formula & system & theory & remark & result \\
\hline
bcc Cr(100)/hexagonal BaAgP(10-10) & - & r2SCAN+rVV10 with HSE06 band edges & this method failed a lab check: a barrier's change between two metals on one substrate & n-SBH 0.49 eV; p-SBH 0.25 eV \\
cubic SrPd2(110)/cubic GaN(110) & - & r2SCAN+rVV10 with HSE06 band edges & this method failed a lab check: a barrier's change between two metals on one substrate & n-SBH 1.03 eV; p-SBH 1.97 eV \\
Zn0.9Si0.1O1.1 deposited on 4H-SiC & - & r2SCAN with hybrid band edges & a learned potential made the glass; this method failed a lab check: barrier for electrons & conduction-band offset ΔEc (Zn0.9Si0.1O1.1 relative to 4H-SiC) -1.392 eV \\
cubic LuPd(110)/monoclinic VS4(11-1) & - & r2SCAN+rVV10 with HSE06 band edges & this method failed a lab check: a barrier's change between two metals on one substrate & n-SBH 0.87 eV; p-SBH 0.69 eV \\
hexagonal VP(10-10)/monoclinic Ba2Bi2O5(100) & - & r2SCAN+rVV10 with HSE06 band edges & this method failed a lab check: a barrier's change between two metals on one substrate & n-SBH 0.37 eV; p-SBH 2.36 eV \\
Dy0.9Si0.1O1.55 deposited on SiGe & - & r2SCAN with hybrid band edges & a learned potential made the glass; this method failed its lab check; 4f levels left out & conduction-band offset ΔEc (Dy0.9Si0.1O1.55 relative to SiGe) 1.924 eV; valence-band offset ΔEv (hole barrier) 2.821 eV \\
tetragonal ZrS(001)/rhombohedral BaTiF6(10-10) & - & r2SCAN+rVV10 with HSE06 band edges & this method failed a lab check: a barrier's change between two metals on one substrate & n-SBH 0.56 eV; p-SBH 6.07 eV \\
YSi in contact with Si(110), with P segregated at the interface & - & r2SCAN with HSE06 band edges & this method failed its lab check & n-SBH 0.46 eV; p-SBH 0.66 eV \\
FeB-type TiB(101)/orthorhombic AlGaN2(010) [wurtzite (10-10)] & - & r2SCAN+rVV10 with HSE06 band edges & this method failed a lab check: a barrier's change between two metals on one substrate & n-SBH 1.34 eV; p-SBH 3.05 eV \\
MgGa2 in contact with CdZnTe2(001) & - & r2SCAN with HSE06 band edges & this method failed its lab check & n-SBH 0.62 eV; p-SBH 0.86 eV \\
tetragonal Zr3Ge(100)/orthorhombic PdS2(001) & - & r2SCAN+rVV10 with HSE06 band edges & this method failed a lab check: a barrier's change between two metals on one substrate & n-SBH 0.33 eV; p-SBH 0.58 eV \\
Ti3Ga on ZnO(0001) & - & r2SCAN with HSE06 band edges & this method failed its lab check & n-SBH -0.82 eV; p-SBH 3.32 eV \\
TiAl2 in contact with 3C-SiC(110) & - & r2SCAN with HSE06 band edges & this method failed its lab check & n-SBH 0.48 eV; p-SBH 1.74 eV \\
tetragonal Ni3P(110)/monoclinic As2Se3(010) & - & r2SCAN+rVV10 with HSE06 band edges & this method failed a lab check: a barrier's change between two metals on one substrate & n-SBH 1.13 eV; p-SBH 0.84 eV \\
VIr3 in contact with GaAs(110) & - & r2SCAN with HSE06 band edges & this method failed its lab check & n-SBH 0.37 eV; p-SBH 0.85 eV \\
ZrN(100)/single-layer SnO junction & - & r2SCAN+rVV10 with HSE06 band edges & this method failed a lab check: a barrier's change between two contacts, against spectra & n-SBH 1.052 eV; p-SBH 2.936 eV \\
Rh(001)/pseudobrookite-structured Ta3N5(110) interface & - & r2SCAN+rVV10 with HSE06 band edges & - & n-SBH 0.74 eV \\
Ni(001)/Si3N4(0001) (β-silicon nitride type) interface & - & r2SCAN+rVV10 with HSE06 band edges & - & n-SBH 4.05 eV \\
Ag(111)/rock salt-structured KCl(110) interface & - & r2SCAN+rVV10 with HSE06 band edges & - & n-SBH 2.83 eV \\
CuPd(110) on Si2N2O(110) (sinoite structure) & - & r2SCAN+rVV10 with HSE06 band edges & - & n-SBH 4.35 eV \\
Sc2Ti2O7 deposited on single-layer MoS2 & - & r2SCAN with hybrid band edges & a learned potential made the glass; this method failed its lab check & conduction-band offset ΔEc (Sc2Ti2O7 relative to MoS2) 1.314 eV; valence-band offset ΔEv (hole barrier) 1.682 eV \\
Sb in place of Si at the interface of NiSi(010) on Si(001) & 1.69×10¹⁴ per cm² & r2SCAN & an idealized interface; this method failed its lab check & ΦBn 0.29 eV; p-type Schottky barrier height 0.49 eV \\
Zr3Au in contact with Ge(111) & - & r2SCAN with HSE06 band edges & this method failed its lab check & n-SBH 0.35 eV; p-SBH 0.31 eV \\
Re3B in contact with diamond(001) & - & r2SCAN with HSE06 band edges & this method failed its lab check & n-SBH 4.31 eV; p-SBH 0.98 eV \\